V4Sc2O9 (P-3c1) was studied in HSE06, where its net magnetic moment equals 0.0 μB per atom. magnesium metasilicate perovskite was studied in r2SCAN+U, where its net magnetic moment equals 0.0 μB per atom. Within r2SCAN, Ag4As2O5 (Pnna) is found to have a net magnetic moment of 0.0 μB per atom. Within r2SCAN, ThMnCo4 (P-6m2) is found to have a net magnetic moment of 1.5 μB per atom.